hafnium-doped α-Ga₂O₃ (R-3c), 6.25% Ga-site substitution, 2.6×10²¹ cm⁻³, periodic array of neutral dopants, at the undoped r2SCAN lattice, site symmetry 3 by r²SCAN (remark: not checked against measurements) => average distance from Hf to its nearest neighbors 2.053 Å, smallest interatomic separation between Hf and its nearest neighbors (NN) 1.986 Å, max. Hf NN distance 2.120 Å, distance of Hf from the ideal lattice position 0.02 Å, average nearest-neighbor distance of the replaced atom in the undoped crystal 1.999 Å